Simulation summary

## K2TeO2F4 (No. 87)
HLE16 results
average electron effective mass: 2.19 m₀

## Ru3Mo2C2N3 (No. 160), at 16 GPa
r²SCAN+rVV10 results
remark: doubtful: the average over energy may be far from the value at the Fermi level itself, and can even change the other way
N(E) within ~0.2 eV of EF: 0.471 states/eV per atom

## KVWO6 (No. 46)
PBE+U results
atomic volume: 14.9 Å³ per atom

## NbCo5 (No. 65), spins ferromagnetic
MS-PBEl results
N(E) within ~0.4 eV of EF: 0.693 states/eV per atom
spin polarisation near the Fermi level: -44.73 %
highest spin moment of any atom: 1.623 Bohr magnetons

## Ru3Si4 (No. 12)
GGA-PBEsol results
atomic volume: 14.3 Å³ per atom

## SrMoTeO6 (No. 149)
r²SCAN results
E_form: -2.01 eV atom⁻¹

## SrNiPt3S5O3 (Cm)
r²SCAN+rVV10 results
atomic volume: 19.6 Å³ per atom

## CoNi3Pd4 (No. 160)
EAM (force field) results
G_Hill: 53.74 GPa
polycrystalline Young's modulus (Hill): 145.4 GPa
elastic constant C11: 252.0 GPa
elastic constant C12: 128.1 GPa
elastic constant C13: 112.0 GPa
elastic constant C33: 272.3 GPa

## Ti2NbSb (No. 123)
r²SCAN results
N(E) within ~0.2 eV of EF: 0.746 states/eV per atom
average Fermi velocity: 3.314 10⁵ m/s

## BeCu2GeS4 (No. 82), -1.5% biaxial strain in the (001) plane
GGA-PBEsol results
median energy of optical excitations: 4.551 eV
strain energy: 3.079 meV per atom
direction-averaged in-plane stress σip (positive for tension): -1.881 GPa

## Pb2ZnF6 (I4/mmm)
r²SCAN results
atomic volume: 13.7 Å³ per atom

## Li14MnCuO9 (No. 143)
r²SCAN+rVV10 results
remark: doubtful: the run may have ended in a false, metastable or unconverged electronic or spin state
magnetization M: 0.20 μB per atom